Calculated properties

crystal & symmetry & system & functional & remark & result \\
\hline
trigonal CoNi2Fe3 & P3m1, trigonal & - & DFT-PBE & - & calculated Eg 0.0 eV \\
monoclinic Ga4Al4P3As5 & Pm, monoclinic & under uniaxial strain of +1.6% in the [010] direction, other dimensions fixed & HSE06@PBE & - & calculated Eg 1.7 eV \\
orthorhombic MnFe4Co2 & Fmm2, orthorhombic & - & MEAM (force field) & without LO-TO splitting & top zone-centre optical mode 302 cm⁻¹ \\
orthorhombic LaVCuGe & Pnma, orthorhombic & - & DFT-PBE & - & cell parameter a 6.773 Å; lattice constant b 4.236 Å; c lattice constant 11.43 Å \\
tetragonal Cd6S5Se & P-4m2, tetragonal & - & DFT-PBEsol & without LO-TO splitting & top zone-centre optical mode 285 cm⁻¹ \\
cubic BaVO3 & Pm-3m, cubic & - & DFT-PBEsol & - & compression modulus 188 GPa \\
monoclinic MgCdPb2O4 & Pm, monoclinic & - & DFT-PBEsol & - & calculated minimum direct band gap 2.049 eV \\
trigonal Sr2CaO3 & P-3m1, trigonal & - & revPBE+D3 & - & cell volume per atom 16 Å^3/atom \\